compound & space group & functional & formation energy [eV per atom] \\
\hline
Zr$_{5}$ZnAs$_{3}$ & P6$_{3}$/mcm, No. 193 & DFT-r2SCAN & -0.98 \\
Y2AuAl6Si4 & R-3m & DFT-r2SCAN & -0.44 \\